Computed values

Formula & Space group & System & Theory & Remark & Effective mass of electrons [m₀] & lab value \\
\hline
B$_{2}$NP & Cm & ε$_{biax}$ = +1.5% in the (001) plane & DFT-PBE & doubtful & 0.47 & - \\
SiO2 & Imma & +0.8% biaxial strain in the (100) plane & revPBE+D3(BJ) & - & 0.61 & SiO2 (amorphous): electron mass = 0.5 m_e (film, tunnelling effective mass, thermally grown thin oxide, Fowler-Nordheim tunnelling) \\
Bi$_{2}$O$_{2}$S & I4/mmm & - & DFT-PBEsol & - & 0.18 & - \\
Pb$_{4}$MgS$_{4}$Se & Cm & - & DFT-PBE & - & 0.24 & - \\
Li$_{2}$MgSi$_{2}$O$_{6}$ & R-3 & - & GLLB-SC & - & 0.53 & - \\
Ba$_{2}$ZrSnO$_{6}$ & P4/mmm & under biaxial strain of +1% in the (001) plane, other dimensions fixed & DFT-PBEsol & - & 0.30 & - \\
alpha-CsSnBr$_{3}$ & - & uniaxial strain ε = +2% along [110] & WC & - & 0.13 & - \\
BaSrZr2O6 & P4/mmm & -1.6% biaxial strain in the (110) plane & DFT-PBEsol & - & 0.48 & - \\
In2GaAlS6 & P-6m2 & at 2 GPa & DFT-r2SCAN & - & 0.17 & - \\
Ca$_{2}$TiSnO$_{6}$ & P4/mmm & - & DFT-PBE & doubtful & 0.66 & - \\
HfSiO$_{4}$ & F-43m & - & DFT (LDA) & - & 0.53 & - \\
rocksalt MgO & - & at p = 1.5 GPa & PBE+D3 & - & 0.35 & - \\
ScInO$_{3}$ & R3c & - & DFT-PBEsol & - & 0.39 & - \\
YAlO3 & P3m1 & - & DFT (LDA) & - & 0.38 & - \\
beta-NaS & P63/mmc & at 2 GPa & DFT-PBE & - & 0.51 & - \\
PbSrTi$_{2}$O$_{6}$ & P4mm & - & DFT-PBEsol & doubtful & 0.63 & - \\
GaIn$_{2}$BN$_{4}$ & P3m1 & - & SCAN & - & 0.13 & - \\
TiVP$_{4}$O$_{14}$ & P1 & ε$_{biax}$ = -1% in the (001) plane & DFT-PBE & doubtful: the gap is so narrow that the bands may be inverted & 5.17 & - \\
In2AlN3 & P-3m1 & - & WC & - & 0.14 & - \\
MoSe2 & - & sheet, +2.25% biaxial strain in its plane & MS2 & - & 0.45 & - \\
RbBiO$_{2}$ & R-3m & - & DFT-PBEsol & - & 0.33 & - \\
KTa$_{3}$O$_{8}$ & Pmmn & - & DFT-PBEsol & - & 1.04 & - \\
LiNbO$_{2}$ & P6$_{3}$/mmc & ε$_{biax}$ = -1% in the (11-20) plane & DFT-PBEsol & - & 1.40 & - \\
Cs$_{2}$TaNbO$_{6}$ & Pmm2 & - & SCAN & doubtful & 0.54 & - \\